1. Zr3Re8Al (P3m1): MACE-MPA-0 (machine-learned potential) elastic stiffness constant C44 58.96 GPa, maximum zone-centre phonon frequency ω_max of the modelled cell 231.2 cm-1, Poisson's ratio (Voigt–Reuss–Hill average) 0.372, polycrystalline longitudinal sound velocity 4.986 km s⁻¹, transverse acoustic velocity vT in polycrystalline form 2.252 km s⁻¹, Debye temperature from elastic constants 293.4 K
2. ordered Cd0.5Zn0.5Se0.875Te0.125 (P3m1): PET-OMat-S (machine-learned potential) elastic stiffness constant C44 15.68 GPa, Poisson's ratio (Voigt–Reuss–Hill average) 0.328
3. strontium rhodium germanide SrRhGe3 (I4mm): PET-OMat-S (machine-learned potential) elastic stiffness constant C44 32.27 GPa, Poisson's ratio (Voigt–Reuss–Hill average) 0.342, polycrystalline longitudinal sound velocity 4.170 km s⁻¹, transverse acoustic velocity vT in polycrystalline form 2.043 km s⁻¹, Debye temperature from elastic constants 249.0 K
4. sodium aluminum tantalum oxide NaAl2TaO6 (R-3): SevenNet-0 (machine-learned potential) elastic stiffness constant C44 33.44 GPa, Poisson's ratio (Voigt–Reuss–Hill average) 0.313, polycrystalline longitudinal sound velocity 6.432 km s⁻¹, transverse acoustic velocity vT in polycrystalline form 3.357 km s⁻¹, Debye temperature from elastic constants 497.7 K